Calculated properties

Tl3In3Ga2C6 (Pm)
functional: OFR2
remark: doubtful: it includes the strain energy of another functional's geometry
energy of mixing from In3Ga5C6 and Tl5In3C6 in the Pm structure: 41.35 meV/atom